Computed values

According to HSE06, C$_4$H$_{12}$Cl$_2$CoN$_{20}$ [P4nc, #104] (at 16 GPa) (remark: without LO-TO splitting) has a highest-frequency Γ mode without LO–TO splitting of 3659 cm⁻¹.